Calculated properties

When Pd4ScSb (C2/m, #12) is calculated with r²SCAN, the 3d-projected local density of states at the Fermi level per eV per scandium atom is 0.55, the 4d-projected local density of states at the Fermi level per eV per palladium atom is 0.19, the 5s-projected local density of states at the Fermi level per eV per antimony atom is 0.048 and the 5p-projected local density of states at the Fermi level per eV per antimony atom is 0.40.